First-principles data

- Mg4La4BiP3O2 (Amm2): r²SCAN elastic Debye temperature θD 367.3 K
- MgZrCo₂ (Fm3̄m, cubic): GGA-PBEsol volume per atom 14.1 Å³ per atom
- Rb₂KAg₃Sb₂ (R3̄m, rhombohedral), +2% biaxial strain in the (10-10) plane, other dimensions held: GGA-PBEsol (remark: doubtful) average electron effective mass 0.34 m0
- In₂Te (P6₃/mmc, hexagonal): LDA calculated energy gap 0.00 eV
- γ-TeO2 (P212121): GLLB-SC calculated energy gap 4.99 eV; vs experiment: TeO2 (amorphous): optical gap 3.79 eV (bulk glass)
- Zr₄NO (I4₁md, tetragonal), -3% uniaxial strain along [001]: r²SCAN average lateral strain 0.665 %
- CsTaCl6 (C2/m): GGA-PBEsol volume per atom 32.5 Å³ per atom
- Sr₃Mg₂Ag₂As₄ (P3̄m1, trigonal): TPSSh calculated energy gap 0.67 eV
- Ag₂Ni₅ (I4/mmm, tetragonal): r2SCAN+rVV10 near-Fermi-level density of states (DOS, window half-width ≈ 0.2 eV) 0.996 states/eV per atom, spin polarization near EF -70.45 %, highest spin moment of any atom 0.803 μB
- HfFe2Ge (Fm-3m): M06-SX average electron effective mass 0.51 m0
- ScMgAg₂Au₃ (C2, monoclinic): HSE06 volume per atom 18.6 Å³ per atom
- PbMn2N3 (Cmcm): GGA-PBEsol near-Fermi-level density of states (DOS, window half-width ≈ 0.4 eV) 0.584 states/eV per atom